{"compound": "W2BC2", "space_group": "Imm2", "method": "r2SCAN", "remark": "doubtful: the cell and its end members may not have kept one structure", "mixing enthalpy with respect to Imm2 W2B3 and Imm2 W2C3 [meV/atom]": 97.75}